{"compound": "Ba2Bi3P2Sr5", "space_group": "I4/mmm", "method": "r²SCAN+rVV10", "elastic constant (C11) [GPa]": 74.7, "elastic constant (C12) [GPa]": 6.3, "elastic constant (C13) [GPa]": 12.2, "elastic constant (C33) [GPa]": 64.4, "elastic constant (C44) [GPa]": 11.9, "elastic constant (C66) [GPa]": 13.5}
{"compound": "As4Hf2Ni3PdTi", "space_group": "Pm", "method": "r2SCAN meta-GGA", "elastic constant (C44) [GPa]": 78.1, "elastic constant (C55) [GPa]": 68.0, "elastic constant (C66) [GPa]": 75.3, "elastic constant (C15) [GPa]": -3.5, "elastic constant (C25) [GPa]": 0.8, "elastic constant (C35) [GPa]": -13.0}
{"compound": "Cr2O6ScV", "space_group": "R3", "method": "r²SCAN+U", "elastic constant (C15) [GPa]": 3.6}
{"compound": "Bi4La5Te", "space_group": "Immm", "method": "r²SCAN+rVV10", "elastic constant (C11) [GPa]": 94.3, "elastic constant (C12) [GPa]": 14.0, "elastic constant (C13) [GPa]": 55.9, "elastic constant (C22) [GPa]": 138, "elastic constant (C23) [GPa]": 14.0, "elastic constant (C33) [GPa]": 93.1}
{"compound": "La2MgZnTe5", "space_group": "Cmc21", "method": "r²SCAN+rVV10", "elastic constant (C44) [GPa]": 24.3, "elastic constant (C55) [GPa]": 32.2, "elastic constant (C66) [GPa]": 27.2}
{"compound": "AsBaCuS4", "space_group": "I-4", "method": "r²SCAN+rVV10", "elastic constant (C11) [GPa]": 60.1, "elastic constant (C12) [GPa]": 19.9, "elastic constant (C13) [GPa]": 27.5, "elastic constant (C33) [GPa]": 34.8, "elastic constant (C44) [GPa]": 13.0, "elastic constant (C66) [GPa]": 17.1}
{"compound": "NbP2Rh", "space_group": "Pnma", "method": "r2SCAN meta-GGA", "elastic constant (C44) [GPa]": 140, "elastic constant (C55) [GPa]": 68.0, "elastic constant (C66) [GPa]": 116}
{"compound": "BaAl4O7", "space_group": "Pnma", "method": "r2SCAN meta-GGA", "elastic constant (C11) [GPa]": 162, "elastic constant (C12) [GPa]": 35.2, "elastic constant (C13) [GPa]": 28.1, "elastic constant (C22) [GPa]": 163, "elastic constant (C23) [GPa]": 52.5, "elastic constant (C33) [GPa]": 165}
{"compound": "Ga3RuTb", "space_group": "Pm-3m", "method": "r2SCAN meta-GGA", "elastic constant (C11) [GPa]": 185, "elastic constant (C12) [GPa]": 90.5, "elastic constant (C44) [GPa]": 83.4}
{"compound": "FeGeMn2", "space_group": "F-43m", "method": "r2SCAN meta-GGA", "remark": "elastically unstable", "elastic constant (C11) [GPa]": 97.2, "elastic constant (C12) [GPa]": 108, "elastic constant (C44) [GPa]": 112}
{"compound": "LaPPt3", "space_group": "P4mm", "method": "r2SCAN meta-GGA", "elastic constant (C11) [GPa]": 226, "elastic constant (C12) [GPa]": 120, "elastic constant (C13) [GPa]": 139, "elastic constant (C33) [GPa]": 263, "elastic constant (C44) [GPa]": 69.3, "elastic constant (C66) [GPa]": 54.3}
{"compound": "CrPt7", "space_group": "Fm-3m", "method": "r2SCAN meta-GGA", "elastic constant (C11) [GPa]": 324, "elastic constant (C12) [GPa]": 214, "elastic constant (C44) [GPa]": 79.6}
{"compound": "La4PtZn3", "space_group": "P4/mmm", "method": "r2SCAN meta-GGA", "elastic constant (C11) [GPa]": 86.5, "elastic constant (C12) [GPa]": 44.5, "elastic constant (C13) [GPa]": 43.1, "elastic constant (C33) [GPa]": 79.5, "elastic constant (C44) [GPa]": 17.9, "elastic constant (C66) [GPa]": 30.5}
{"compound": "La4O8S4Ti3", "space_group": "C2", "method": "r2SCAN meta-GGA", "elastic constant (C11) [GPa]": 129, "elastic constant (C12) [GPa]": 60.9, "elastic constant (C13) [GPa]": 77.4, "elastic constant (C22) [GPa]": 138, "elastic constant (C23) [GPa]": 77.5, "elastic constant (C33) [GPa]": 193}
{"compound": "BaCoLaNbO6", "space_group": "P1", "method": "r²SCAN+U", "elastic constant (C44) [GPa]": 79.5, "elastic constant (C55) [GPa]": 77.2, "elastic constant (C66) [GPa]": 51.0, "elastic constant (C14) [GPa]": 0.5, "elastic constant (C15) [GPa]": -1.0, "elastic constant (C16) [GPa]": 1.8}
{"compound": "Al4CuIrSr2", "space_group": "Amm2", "method": "r2SCAN meta-GGA", "elastic constant (C11) [GPa]": 123, "elastic constant (C12) [GPa]": 44.6, "elastic constant (C13) [GPa]": 31.2, "elastic constant (C22) [GPa]": 143, "elastic constant (C23) [GPa]": 23.1, "elastic constant (C33) [GPa]": 84.6}
{"compound": "PdGa2I8", "space_group": "C2/m", "method": "r²SCAN+rVV10", "elastic constant (C44) [GPa]": 3.9, "elastic constant (C55) [GPa]": 10.5, "elastic constant (C66) [GPa]": 4.9, "elastic constant (C15) [GPa]": 7.0, "elastic constant (C25) [GPa]": 0.0, "elastic constant (C35) [GPa]": 1.4}
{"compound": "Ag2Mn3O8", "space_group": "C2/m", "method": "r²SCAN+U", "elastic constant (C11) [GPa]": 190, "elastic constant (C12) [GPa]": 82.2, "elastic constant (C13) [GPa]": 101, "elastic constant (C22) [GPa]": 260, "elastic constant (C23) [GPa]": 94.5, "elastic constant (C33) [GPa]": 248}
{"compound": "K3Ag3As2", "space_group": "R-3m", "method": "r²SCAN+rVV10", "elastic constant (C11) [GPa]": 50.7, "elastic constant (C12) [GPa]": 15.7, "elastic constant (C13) [GPa]": 19.1, "elastic constant (C33) [GPa]": 53.7, "elastic constant (C44) [GPa]": 14.2, "elastic constant (C14) [GPa]": -9.3}
{"compound": "NbPt2Cu", "space_group": "Pmmn", "method": "r2SCAN meta-GGA", "elastic constant (C44) [GPa]": 77.0, "elastic constant (C55) [GPa]": 68.3, "elastic constant (C66) [GPa]": 64.6}
{"compound": "Ge2La4Sn5", "space_group": "P2/m", "method": "r2SCAN meta-GGA", "elastic constant (C44) [GPa]": 44.1, "elastic constant (C55) [GPa]": 21.6, "elastic constant (C66) [GPa]": 40.9, "elastic constant (C15) [GPa]": -2.0, "elastic constant (C25) [GPa]": 2.5, "elastic constant (C35) [GPa]": 3.8}
{"compound": "AlH5C6OCl2", "space_group": "P-1", "method": "r²SCAN+rVV10", "elastic constant (C24) [GPa]": -2.2, "elastic constant (C25) [GPa]": -0.1, "elastic constant (C26) [GPa]": -2.6, "elastic constant (C34) [GPa]": 5.9, "elastic constant (C35) [GPa]": 0.4, "elastic constant (C36) [GPa]": -0.3}
{"compound": "S24Ta14Zn3", "space_group": "P1", "method": "r2SCAN meta-GGA", "elastic constant (C11) [GPa]": 217, "elastic constant (C12) [GPa]": 57.5, "elastic constant (C13) [GPa]": 52.6, "elastic constant (C22) [GPa]": 222, "elastic constant (C23) [GPa]": 52.2, "elastic constant (C33) [GPa]": 173}
{"compound": "MoN4Ti4", "space_group": "I4/m", "method": "r2SCAN meta-GGA", "elastic constant (C11) [GPa]": 544, "elastic constant (C12) [GPa]": 170, "elastic constant (C13) [GPa]": 120, "elastic constant (C33) [GPa]": 561, "elastic constant (C44) [GPa]": 151, "elastic constant (C66) [GPa]": 183}